{"compound": "Cl6NiSr", "space_group": "R-3, #148", "method": "LDA+U", "conduction-band effective mass [m_0]": 1.60}
{"compound": "Mo3PtS7Te", "space_group": "Pm, #6", "system": "-2.4% strain applied along the [100] axis", "method": "GFN1-xTB (tight binding)", "remark": "doubtful: it relaxed to a cell whose proportions differ from the given one's by over 8%", "total energy per atom referenced to zero strain [meV per atom]": 3.640, "σ (uniaxial, tension positive) [GPa]": -2.595}